formula & space group & method & vibrational Helmholtz energy A$_{vib}$ at 50 K [meV per atom] & vibrational Helmholtz energy A$_{vib}$ at 100 K [meV per atom] & vibrational Helmholtz energy A$_{vib}$ at 200 K [meV per atom] & vibrational Helmholtz energy A$_{vib}$ at 298 K [meV per atom] & vibrational Helmholtz energy A$_{vib}$ at 600 K [meV per atom] & vibrational Helmholtz energy A$_{vib}$ at 1000 K [meV per atom] \\
\hline
copper indium aluminum selenide Cu$_2$InAlSe$_4$ & I-4, tetragonal & r2SCAN meta-GGA & 29 & 24 & 2 & -31 & -174 & -424 \\
Ag2MgSiSe4 & I-42m & r2SCAN+rVV10 & 29 & 23 & -2 & -37 & -188 & -448 \\
Y2Al3Si2 & C2/m & r2SCAN meta-GGA & 41 & 40 & 27 & 4 & -106 & -311 \\
barium tin oxide BaSn$_2$O$_3$ & C2, monoclinic & r2SCAN meta-GGA & 45 & 40 & 22 & -5 & -129 & -351 \\
terbium rhenium oxide Tb$_3$ReO$_7$ & Amm2, orthorhombic & r2SCAN meta-GGA & 60 & 58 & 47 & 28 & -68 & -252 \\
Mg$_4$As$_2$O & I4/mmm, tetragonal & r2SCAN meta-GGA & 43 & 40 & 26 & 2 & -111 & -321 \\
SrFe3(PO4)3 & Imma & r2SCAN+U & 86 & 85 & 77 & 63 & -13 & -165 \\
Ba$_2$HBr$_2$F & P-4m2, tetragonal & r2SCAN+rVV10 & 43 & 38 & 15 & -17 & -155 & -394 \\